DFT results

HfO2 in Pca21, N on O's site next to interstitial H, charge +1, spin 1/2, on the O site with 3 Hf at a mean 2.10 Å, about C1 symmetry, nucleus: Hf with 6 O at 2.03 to 2.25 Å and 1 N at 2.22 Å, 2.22 Å from the atom with the most spin by r²SCAN on HSE06 geometries (remark: this charge is never the stable one; the electron may be partly the host's own) -> net spin on the atom (in its Voronoi cell) -0.006 electrons
ordered Hf₀.₅Zr₀.₅O₂ in Pc, monoclinic, Ta-on-Hf substitution paired with a H interstitial defect, polar orthorhombic phase, Hf and Zr in alternate (001) planes, charge +1, spin 1/2, about C1 symmetry, nucleus: Hf with 7 O at 2.08 to 2.21 Å and 1 H at 2.44 Å, 3.85 Å from the atom with the most spin by PBEsol on HSE06 geometries (remark: this charge is never the stable one) -> net spin on the atom (in its Voronoi cell) 0.007 electrons